- CdBr2, 2D slab, with the lattice vectors of HgBr2: PBE+D3(BJ) electron affinity 3.70 eV
- GeS, 2D slab, uniaxially strained in-plane by +0.8%, normal to a shortest lattice vector: LDA electron affinity 3.82 eV
- NaSbBr4, 2D slab, with the lattice vectors of AgSbBr4: HSE electron affinity 4.41 eV
- LiBiCl4, 2D slab: RPBE electron affinity 4.81 eV
- WMoS4, 2D slab, in-plane ε_xx = ε_yy = +2%: LDA electron affinity 4.51 eV
- Sn3Se4S2, 2D slab, ε_yy = +2%, other strain components zero, y in-plane and ⊥ shortest lattice vector: HSE06@PBE electron affinity 5.13 eV
- Mo3Se5S, 2D slab: PW91 (remark: doubtful) electron affinity 4.09 eV
- PtS2, sheet: GGA-PBE electron affinity 4.63 eV
- SnO, 2D slab: GGA-PBEsol electron affinity 2.52 eV
- HfS2, 2D slab: GGA-PBEsol electron affinity 5.15 eV
- WMoO6, 2D slab: r²SCAN (remark: doubtful) electron affinity 7.57 eV
- Sn4Se4TeS3, 2D slab: GGA-PBE electron affinity 5.21 eV